Q: What does a collision-limit estimate on ωB97M(2)//PBE0-D3(BJ) give for the gas-phase reaction Mn(Me-amd)2 → Mn(Me-amd) + Me-amd (Me-amd: N,N'-dimethylacetamidinato) (remark: not checked against measurements)?
A: The log₁₀ of the upper-bound high-pressure-limit rate coefficient in s⁻¹ at 200 °C is -21.6, the log₁₀ of the upper-bound high-pressure-limit rate coefficient in s⁻¹ at 300 °C is -14.2 and the log₁₀ of the upper-bound high-pressure-limit rate coefficient in s⁻¹ at 400 °C is -9.1.

Task: estimate the result of a collision-limit estimate on ωB97M-V//PBE0-D3(BJ) for the gas-phase reaction Mo(CO)5(PF3) → Mo(CO)5 + PF3 (remark: not checked against measurements).
Answer: log₁₀ of the upper-bound high-pressure-limit rate coefficient in s⁻¹ at 200 °C 1.6, log₁₀ of the upper-bound high-pressure-limit rate coefficient in s⁻¹ at 300 °C 4.6 and log₁₀ of the upper-bound high-pressure-limit rate coefficient in s⁻¹ at 400 °C 6.7

Q: What does a collision-limit estimate on ωB97M(2)//PBE0-D3(BJ) give for the gas-phase reaction [InMe2(NEt2)]2 → 2 InMe2(NEt2) (remark: not checked against measurements)?
A: The log₁₀ of the upper-bound high-pressure-limit rate coefficient in s⁻¹ at 200 °C is -2.1 and the log₁₀ of the upper-bound high-pressure-limit rate coefficient in s⁻¹ at 300 °C is 1.8.

Task: estimate the result of a collision-limit estimate on r2SCAN-D4//PBE0-D3(BJ) for the gas-phase reaction WOCl4(PH3) → WOCl4 + PH3 (remark: not checked against measurements; at the collision or kT/h limit).
Answer: log₁₀ of the upper-bound high-pressure-limit rate coefficient in s⁻¹ at 300 °C 13.1

Task: estimate the result of a collision-limit estimate on CCSD(T)//PBE0-D3(BJ) for the gas-phase reaction GaMe(NMe2)2 → GaMe(NMe2) + NMe2 (remark: not checked against measurements).
Answer: log₁₀ of the upper-bound high-pressure-limit rate coefficient in s⁻¹ at 200 °C -15.7

Task: estimate the result of a collision-limit estimate on CCSD(T)//PBE0-D3(BJ) for the gas-phase reaction CuCp(PMe3) → CuCp + PMe3 (remark: not checked against measurements).
Answer: log₁₀ of the upper-bound high-pressure-limit rate coefficient in s⁻¹ at 200 °C -8.1, log₁₀ of the upper-bound high-pressure-limit rate coefficient in s⁻¹ at 300 °C -3.6 and log₁₀ of the upper-bound high-pressure-limit rate coefficient in s⁻¹ at 400 °C -0.4

Task: estimate the result of a collision-limit estimate on ωB97M-V//PBE0-D3(BJ) for the gas-phase reaction AlMeCl2(NH2Me) → AlMeCl2 + MeNH2 (remark: not checked against measurements).
Answer: log₁₀ of the upper-bound high-pressure-limit rate coefficient in s⁻¹ at 200 °C 2.3, log₁₀ of the upper-bound high-pressure-limit rate coefficient in s⁻¹ at 300 °C 5.1 and log₁₀ of the upper-bound high-pressure-limit rate coefficient in s⁻¹ at 400 °C 7.1

Task: estimate the result of a collision-limit estimate on CCSD(T)//PBE0-D3(BJ) for the gas-phase reaction IrCl3 → IrCl2 + Cl (remark: not checked against measurements; spin-orbit coupling is treated only roughly; the program warned about an electronic state).
Answer: log₁₀ of the upper-bound high-pressure-limit rate coefficient in s⁻¹ at 200 °C -10.2, log₁₀ of the upper-bound high-pressure-limit rate coefficient in s⁻¹ at 300 °C -5.8 and log₁₀ of the upper-bound high-pressure-limit rate coefficient in s⁻¹ at 400 °C -2.7

Q: What does a collision-limit estimate on PBE0-D3(BJ) give for the gas-phase reaction NiCl2(NCMe) → NiCl2 + MeCN (NCMe: acetonitrile) (remark: not checked against measurements)?
A: The log₁₀ of the upper-bound high-pressure-limit rate coefficient in s⁻¹ at 200 °C is 6.0, the log₁₀ of the upper-bound high-pressure-limit rate coefficient in s⁻¹ at 300 °C is 7.7 and the log₁₀ of the upper-bound high-pressure-limit rate coefficient in s⁻¹ at 400 °C is 8.9.

Task: estimate the result of a collision-limit estimate on CCSD(T)//PBE0-D3(BJ) for the gas-phase reaction Hf(OMe)3(OSiMe3) → Hf(OMe)3 + OSiMe3 (remark: not checked against measurements).
Answer: log₁₀ of the upper-bound high-pressure-limit rate coefficient in s⁻¹ at 200 °C -43.9, log₁₀ of the upper-bound high-pressure-limit rate coefficient in s⁻¹ at 300 °C -32.6 and log₁₀ of the upper-bound high-pressure-limit rate coefficient in s⁻¹ at 400 °C -24.7

Task: estimate the result of a collision-limit estimate on r2SCAN-D4//PBE0-D3(BJ) for the gas-phase reaction Ti(OMe)3(OiPr) → Ti(OMe)3 + OiPr (remark: not checked against measurements).
Answer: log₁₀ of the upper-bound high-pressure-limit rate coefficient in s⁻¹ at 200 °C -24.6, log₁₀ of the upper-bound high-pressure-limit rate coefficient in s⁻¹ at 300 °C -16.8 and log₁₀ of the upper-bound high-pressure-limit rate coefficient in s⁻¹ at 400 °C -11.3

Q: What does a collision-limit estimate on r2SCAN-D4//PBE0-D3(BJ) give for the gas-phase reaction Ge(iPr-amd)2 → Ge(iPr-amd) + iPr-amd (iPr-amd: N,N'-diisopropylacetamidinato) (remark: not checked against measurements)?
A: The log₁₀ of the upper-bound high-pressure-limit rate coefficient in s⁻¹ at 300 °C is -2.3 and the log₁₀ of the upper-bound high-pressure-limit rate coefficient in s⁻¹ at 400 °C is 1.3.